Calculated properties

[r²SCAN] wurtzite GaN [No. 186], P–Ga complex (P_N–Ga_i), charge +1, atom: Ga with 2 N at 1.90 to 2.18 Å, 4 Ga at 2.24 to 2.62 Å and 1 P at 2.32 Å, part of the defect: ground-state partial charge on gallium from Bader analysis = 0.70 e, change in Ga Bader charge relative to the perfect crystal = -0.91 e
[r²SCAN] monoclinic Ga2O3, Cl–N complex (ClO–NO), charge 0, on the O site with 3 Ga at 1.84 to 1.94 Å and the O site with 4 Ga at 1.87 to 2.07 Å: mean Bader charge on 2 Ga atoms at 1.7 Å from the defect centre = 1.90 e, mean Bader charge on 2 O atoms at 2.4 Å from the defect centre = -1.31 e, net Bader charge of one gallium atom located 2.6 Å from the centre of the defect = 1.93 e, mean Bader charge on 2 O atoms at 2.7 Å from the defect centre = -1.30 e, net Bader charge of one gallium atom located 3.2 Å from the centre of the defect = 1.83 e, net Bader charge of one gallium atom located 3.4 Å from the centre of the defect = 1.86 e
[r²SCAN] ZB GaAs, Si–vacancy complex (SiAs–VGa), charge -2, atom: Ga with 1 Si at 2.40 Å and 3 As at 2.45 to 2.50 Å, 2.4 Å from the defect: ground-state partial charge on gallium from Bader analysis = 0.51 e, change in Ga Bader charge relative to the perfect crystal = -0.16 e